DFT results

We ran PBEsol on NaAu [Fm-3m] (remark: without LO-TO splitting) and found that its highest-frequency Γ mode without LO–TO splitting is 156 cm⁻¹.
We ran PBEsol on tetragonal Ag2AuMg3 [P4/mmm] (remark: without LO-TO splitting) and found that its highest-frequency Γ mode without LO–TO splitting is 269 cm⁻¹.
When monoclinic Ag2SSiTe3Zn [Cm] (cell parameters taken from Ag2CdSiSTe3) is calculated with r²SCAN (remark: without LO-TO splitting), the highest-frequency Γ mode without LO–TO splitting is 419 cm⁻¹.
When Si3Ge5 [Pmm2] is calculated with SevenNet-l3i5 (machine-learned potential) (remark: without LO-TO splitting), the highest-frequency Γ mode without LO–TO splitting is 454 cm⁻¹.
When tetragonal Ba2CuNRu [P4/mmm] is calculated with MACE-MPA-0 (machine-learned potential) (remark: without LO-TO splitting), the highest-frequency Γ mode without LO–TO splitting is 454 cm⁻¹.
We ran PET-OMAD-S (machine-learned potential) on tetragonal PdTa2 [P4/nmm] (+1.5% shear deformation between [001] and [100]) (remark: without LO-TO splitting) and found that its highest-frequency Γ mode without LO–TO splitting is 187 cm⁻¹.
We ran r²SCAN on orthorhombic B3CMo6 [Amm2] (biaxially strained by -1.5% in the (001) plane, cell otherwise fixed) (remark: without LO-TO splitting) and found that its highest-frequency Γ mode without LO–TO splitting is 616 cm⁻¹.
When monoclinic InO4Rb2Tl [P2/m] (biaxially strained by +2% in the (010) plane, cell otherwise fixed) is calculated with r²SCAN (remark: without LO-TO splitting), the highest-frequency Γ mode without LO–TO splitting is 448 cm⁻¹.
We ran PET-OMat-S (machine-learned potential) on hexagonal AgAlAu2 [P63/mmc] (remark: without LO-TO splitting) and found that its highest-frequency Γ mode without LO–TO splitting is 252 cm⁻¹.
When Ge4RuP4 [P1] (+3% biaxial strain in the (001) plane, other dimensions held) is calculated with PBEsol (remark: without LO-TO splitting), the highest-frequency Γ mode without LO–TO splitting is 386 cm⁻¹.
We ran rigid-ion Morse (force field) on Zn2ZrO4 [Imma] (remark: without LO-TO splitting) and found that its highest-frequency Γ mode without LO–TO splitting is 829 cm⁻¹.
We ran EAM (force field) on MgAg2Al2 [C2/m] (at 4.5 GPa) (remark: doubtful: it relaxed to a cell whose proportions differ from the given one's by over 8%; without LO-TO splitting) and found that its highest-frequency Γ mode without LO–TO splitting is 276 cm⁻¹.